compound; system; functional; remark; result
ZrO₂(001) (monoclinic, clean surface); ordered monolayer of the phosphonic acid C4H11O3P (R-PO(OH)2 → RPO3H* + H*, R = butyl, H* on a surface anion), coverage 3.73 molecules nm⁻², 1 per surface cell; BEEF-vdW on rev-vdW-DF2 geometries; "this kind of calculation missed its lab check; such changes were mostly too negative; the surface may rebuild to a lower form"; work function change upon coating (vacuum level shift, no band bending) -1.20 eV
pristine tantalum (110) substrate; "C atom (in C8H13Pt; bonded to 3 H and Pt) of reacted Pt(MeCp)Me3 (split into C8H13Pt (on Ta) and CH3 (on Ta)), surface coverage 0.81 nm⁻²"; r2SCAN ΔSCF on r2SCAN+rVV10 geometries; "its lab check passed, but had no case like this; other products may be lower"; binding energy of the C 1s photoemission line (zero at the Fermi level, calibrated using one measured line) 283.27 eV
dangling bond on a Si atom back-bonded to three Si atoms, with S added, near the interface between HfO₂ and Si(001); 0.6 Å deep in Si, interface 1, top HfO₂/Si(001) interface; HSE06; "one site in one model; the site was built around H, so may be tight; a lower structure may be missing; the passivant also bonds to other atoms; a nearby site is lower; a lower state of another sort isn't counted; its depth differs with its charge; not checked against measurements"; energy required to remove the S atom to a free neutral atom at fixed defect charge -1 3.53 eV
the second transition state in the aqueous cleavage of the Ge-O bond of GeF3-OSi(OH)3 (a cluster model of a silicate of Ge) by HF2⁻; "3 further explicit waters, etchant at 1 mol/L, associative path; at this point: Ge-O forms"; B3LYP-D4/C-PCM; -; "Ge-O bond distance (bond to the leaving group) 1.776 Å; abs(ν_imag) 73 cm⁻¹; Ge···O distance for the bond being formed 3.115 Å; angle between the forming bond and the leaving-group bond 73 °"
clean InAs(110); neutral C atom on As's site, 1.57 nm² cell; RPBE//r2SCAN+rVV10; r2SCAN+rVV10 missed its lab check; "segregation energy from the 6th layer to the outermost layer, negative when segregation is favoured 0.39 eV; energy change on moving the atom from the sixth layer to the second layer -0.02 eV; E_seg (layer 6 → layer 3), negative if favorable 0.15 eV; segregation energy from the sixth to the fourth atomic layer, negative if favourable -0.01 eV"
reaction Ru(C6H6)(tmm)* → Ru(cyclo[CCHCHCHCHCH])(tmm)* + H* on Ru(0001) precovered with 7.5 CO per nm²; 1.59 nm² cell, tmm: trimethylenemethane; RPBE//rev-vdW-DF2; any barrier to entering the layer is left out; ETS relative to the gas-phase reactant 1.95 eV
gaseous Ir(EtCp); name: (ethylcyclopentadienyl)iridium; G0W0@ωB97X-D3(BJ)//ωB97X-D3(BJ); not checked against measurements; "electron binding energy of occupied level 1, numbered downward from the highest with degenerate levels taken together 6.3 eV; electron binding energy of occupied level 2, numbered downward from the highest with degenerate levels taken together 6.5 eV; electron binding energy of occupied level 3, numbered downward from the highest with degenerate levels taken together 7.2 eV; electron binding energy of occupied level 4, numbered downward from the highest with degenerate levels taken together 7.5 eV; electron binding energy of occupied level 5, numbered downward from the highest with degenerate levels taken together 7.8 eV; electron binding energy of occupied level 6, numbered downward from the highest with degenerate levels taken together 8.0 eV"
Ir(111) with a (2×2) O adlayer at quarter-monolayer coverage in fcc hollows; "band of the C-H stretch of CH bonded to two C and Ru (the lower in wavenumber of 2 such; one mode per cell) at the reacting site after the step RuCp2 → C10H9Ru* + H* (RuCp2 dissociates at a C-H bond of a ring), 1.0 nm² supercell"; r2SCAN+rVV10; "not checked against measurements; the product may have lower forms"; surface-normal component of the infrared intensity per cell 0.2 km/mol
polar orthorhombic (Pca21) HfO2 with Al on 12.5% of the cation sites and compensating vacancies on 3.12% of the O sites; clamped to the polar phase's (111) plane at 0% biaxial strain, in its own lowest orientation, one quasi-random Hf28Al4O62 cell; HSE06 on r2SCAN+rVV10 geometries; "not checked against measurements; a more distorted form of the stress-free polar phase is lower"; "energy of the highest filled state with respect to the polar Pca2_1 film's, with the anions as the alignment reference 0.00 eV; conduction-band offset relative to the polar Pca21 film (anion-aligned) 0.00 eV"
Si₂H₆(ads) → SiH₃SiH₂(ads) + H(ads) on WSi₂(112) (tetragonal, Si termination, F precoverage 16.9 nm⁻²); 1.24 nm² surface supercell; rev-vdW-DF2; "this method missed its lab check on clean surfaces' barriers; the layer has a lower arrangement that the search missed; the surface itself rearranges; counts from the reactant's rearranged layer; the top may be too high, as its layer is in a higher form than the reactant's; may include a further rebuilding of the surface"; ETS relative to the gas-phase reactant 1.26 eV
gas-phase reaction SiCl(OH)₃ + H₂O → Si(OH)₄ + HCl; -; CCSD(T)//ωB97X-D3(BJ); -; ΔHr(T = 298 K) -18.8 kJ/mol
cyclo[CH₂CH₂CH₂CH₂CH₂CH₂CH₂CH₂]_ads → cyclo[CH₂CH₂CH₂CH₂CH₂CH₂CH₂CH]_ads + H_ads at the rhodium (100) surface; -; RPBE//rev-vdW-DF2; -; ETS relative to the gas-phase reactant 1.21 eV
a-InGaO (In:Ga = 1:5); "H atom (neighbours In at 1.76 Å (which has 4 O); nearest O at 2.58 and 2.61 Å) at interstitial H (charge -1; as H on metal; nearest metals In at 1.8 Å, Ga at 2.5 Å, Ga at 2.7 Å, Ga at 2.9 Å and Ga at 3.0 Å)"; HSE06 on r2SCAN geometries; "such values missed their lab check, which had only other elements; a learned potential made the glass; usually not the lowest form at this charge"; "²H QCC (C_Q) 0.051 MHz; η (EFG) 0.13"
one Cs atom on free-standing monolayer 1T-TiS2 with one S vacancy in the upper face; -; HSE06+rVV10 on r2SCAN+rVV10 geometries; the same calculation in r2SCAN+rVV10 missed its lab check; "Eb at the lowest-energy site, relative to the free atom (positive = bound) 3.67 eV; saddle-point energy for passing through, measured from the free-atom limit 2.64 eV; energy of the lowest-energy site referenced to the adatom on the pristine sheet -0.27 eV; transition-state energy for passing through the sheet, relative to an adatom on the pristine sheet 6.04 eV"
Si(100)-(2×1), with one H on each dimer atom; "C atom (in C5H7NiO2; bonded to O and 2 C; one of 2 alike) of the adsorbed product of the step Si-H* + Ni(acac)2 → Si-Ni(acac)* + Hacac, coverage 0.85 per nm²"; HSE06 ΔSCF on r2SCAN+rVV10 geometries; "its lab check passed, but had no case like this; the product may have lower forms; less sure, as electrons probably drifted into a level that the hole pulls down"; C 1s binding energy (referenced to the vacuum level of the adsorbate-free surface, calibrated to one measured line) 291.06 eV
gas-phase dissociative ionization e⁻ + ZrCpBr2 → ZrBr2⁺ + Cp + 2 e⁻; -; CCSD(T)//ωB97X-D3(BJ); not checked against measurements; thermochemical reaction threshold ΔE(0 K) 12.11 eV